Simulation summary

DyIrSi3 (I4mm) was studied in r²SCAN, where its lightness in the CIE L*a*b* color space equals 78, its CIE a* equals 2, its CIE b* equals 0.00 and its C* value in CIELAB color space equals 2. SnIn7Ba2 (P-4m2, tetragonal) was studied in r²SCAN, where its lightness in the CIE L*a*b* color space equals 82, its CIE a* equals 0.00, its CIE b* equals -3 and its C* value in CIELAB color space equals 3. Within r²SCAN, Au6Cu2Ge (C2/m, monoclinic) is found to have a lightness in the CIE L*a*b* color space of 84, a CIE a* of 4, a CIE b* of 7 and a C* value in CIELAB color space of 8. Sc4SbN3 (P63/mmc) was studied in r²SCAN, where its lightness in the CIE L*a*b* color space equals 69, its CIE a* equals 6, its CIE b* equals 25 and its C* value in CIELAB color space equals 25. Within r²SCAN, Hf4C2PS (P-6m2, hexagonal) is found to have a lightness in the CIE L*a*b* color space of 72, a CIE a* of 7, a CIE b* of 6 and a C* value in CIELAB color space of 10. Within r²SCAN, Ni12Ti3Zr (P4/mmm, tetragonal) is found to have a lightness in the CIE L*a*b* color space of 85, a CIE a* of 3, a CIE b* of -2 and a C* value in CIELAB color space of 4. Ga2Sm (P6/mmm, hexagonal) was studied in r²SCAN, where its lightness in the CIE L*a*b* color space equals 73, its CIE a* equals -7, its CIE b* equals 0.00 and its C* value in CIELAB color space equals 7. Within r²SCAN, Mn5SiC (Cmcm, orthorhombic) is found to have a lightness in the CIE L*a*b* color space of 77, a CIE a* of 0.00, a CIE b* of 2 and a C* value in CIELAB color space of 2. BaYbZn2Sn2 (P-3m1) was studied in r²SCAN, where its lightness in the CIE L*a*b* color space equals 78, its CIE a* equals -5, its CIE b* equals 4 and its C* value in CIELAB color space equals 6. Within r²SCAN, AlPt2HfLa (I-4m2, tetragonal) is found to have a lightness in the CIE L*a*b* color space of 75, a CIE a* of -1, a CIE b* of 8 and a C* value in CIELAB color space of 8. Within r²SCAN, Pt2La3P4 (C2/m, monoclinic) is found to have a lightness in the CIE L*a*b* color space of 69, a CIE a* of 3, a CIE b* of 1 and a C* value in CIELAB color space of 3. Within r²SCAN, Eu2CeSi4 (Immm, orthorhombic) is found to have a lightness in the CIE L*a*b* color space of 70, a CIE a* of -1, a CIE b* of -1 and a C* value in CIELAB color space of 2. Pd7BiP2 (I4/mmm) was studied in r²SCAN, where its lightness in the CIE L*a*b* color space equals 77, its CIE a* equals 2, its CIE b* equals 4 and its C* value in CIELAB color space equals 5. Within r²SCAN, Y3As2S (Immm, orthorhombic) is found to have a lightness in the CIE L*a*b* color space of 58, a CIE a* of -1, a CIE b* of -6 and a C* value in CIELAB color space of 6. Within r²SCAN, ZnCuPtZr (F-43m, cubic) is found to have a lightness in the CIE L*a*b* color space of 68, a CIE a* of -3, a CIE b* of -6 and a C* value in CIELAB color space of 7. Within r²SCAN, Pd6HoNaO8 (Pm-3, cubic) is found to have a lightness in the CIE L*a*b* color space of 64, a CIE a* of 12, a CIE b* of 0.00 and a C* value in CIELAB color space of 12. Within r2SCAN+rVV10, ThPo2Cl2 (C2/m, monoclinic) is found to have a lightness in the CIE L*a*b* color space of 64, a CIE a* of 6, a CIE b* of 7 and a C* value in CIELAB color space of 9. Mo6SrTe8 (R-3, rhombohedral) was studied in r2SCAN+rVV10, where its lightness in the CIE L*a*b* color space equals 71, its CIE a* equals 0.00, its CIE b* equals -2 and its C* value in CIELAB color space equals 2. Within r²SCAN, In8PdY2 (P4/mmm, tetragonal) is found to have a lightness in the CIE L*a*b* color space of 86, a CIE a* of -1, a CIE b* of 1 and a C* value in CIELAB color space of 1. Within r²SCAN, Ru3VTa4 (Pmmm, orthorhombic) is found to have a lightness in the CIE L*a*b* color space of 80, a CIE a* of 1, a CIE b* of 1 and a C* value in CIELAB color space of 2. Within r2SCAN+rVV10, Zn2Ca3Sb4 (C2/m, monoclinic) is found to have a lightness in the CIE L*a*b* color space of 70, a CIE a* of 5, a CIE b* of -5 and a C* value in CIELAB color space of 7. LaY2Rh2 (Cmcm) was studied in r²SCAN, where its lightness in the CIE L*a*b* color space equals 76, its CIE a* equals 1, its CIE b* equals 0.00 and its C* value in CIELAB color space equals 1. Rh6Mg5Sc (Cmmm, orthorhombic) was studied in r²SCAN, where its lightness in the CIE L*a*b* color space equals 79, its CIE a* equals -1, its CIE b* equals 4 and its C* value in CIELAB color space equals 5. Within r²SCAN, LaNi (Cmcm) is found to have a lightness in the CIE L*a*b* color space of 81, a CIE a* of -1, a CIE b* of 4 and a C* value in CIELAB color space of 4.